DFT-PBEsol predicts that a (110) slab of tetragonal SnSSe (I41md, tetragonal) (10.6 Å thick film) has an E_surf of 0.34 J/m2.
DFT-PBE predicts that a (010) slab of rhombohedral ordered CdSe0.2Te0.8 (R3m, rhombohedral) (6.9 Å thick film) has an E_surf of 0.22 J/m2.
DFT (LDA) gives a (11-20) slab of hexagonal TiCu (P-6m2, hexagonal) (4.0 Å thick film) (remark: doubtful: it includes the strain energy of another functional's geometry) an E_surf of 2.18 J/m2.
rev-vdW-DF2 predicts that a (11-20) slab of rhombohedral RuIr (R-3m, rhombohedral) (6.7 Å thick film) (remark: doubtful: it includes the strain energy of another functional's geometry) has an E_surf of 3.44 J/m2.
DFT-PBE predicts that a (001) slab of monoclinic CoNiGeSi (P21/m, monoclinic) (17.5 Å thick film) (remark: doubtful: it includes the strain energy of another functional's geometry) has an E_surf of 1.63 J/m2.
DFT-PBE predicts that a (001) slab of cubic hafnium phosphide (HfP) (Fm-3m, cubic) (13.1 Å thick film) has an E_surf of 0.75 J/m2.
PET-OMat-S (machine-learned potential) gives a (110) slab of tetragonal TiTaRuCo (P4mm, tetragonal) (6.5 Å thick film) an E_surf of 2.10 J/m2.
WC gives the (100) surface of Mg2SnSiN4 (I-4) (9.5 Å film) (remark: doubtful: it includes the strain energy of another functional's geometry) an E_surf of 2.94 J/m2.
DFT-PBE predicts that the (100) surface of Pt2GeSi (Pmn21) (3.7 Å film) has an E_surf of 0.85 J/m2.
PET-OMAD-S (machine-learned potential) gives the (010) surface of HfPtGe2 (Pmn21) (11.5 Å film) an E_surf of 1.32 J/m2.
DFT-PBEsol predicts that a (110) slab of tetragonal tungsten disilicide (13.6 Å thick film) has an E_surf of 2.54 J/m2.
DFT-PBEsol gives the (010) surface of CSi7 (Cm) (3.6 Å film) an E_surf of 1.04 J/m2.